{"formula": "YMg11Pd", "sg": "C2/m", "case": "(001) surface, ending in 2 Mg over 2 Mg and MgPd", "xc": "DFT (r2SCAN)", "work function [eV]": 3.49}
{"formula": "MnAsS", "sg": "Pmn2_1", "case": "(110) surface, AsS termination above Mn", "xc": "DFT (r2SCAN)", "work function [eV]": 4.61}
{"formula": "Y2Ru2In", "sg": "Immm", "case": "(011) surface, half a layer of In termination above YRu", "xc": "DFT (r2SCAN)", "work function [eV]": 3.78}
{"formula": "CaPt2Ge2", "sg": "P4/nmm", "case": "(101) surface, 2 Ca termination above PtGe", "xc": "DFT (r2SCAN)", "work function [eV]": 2.48}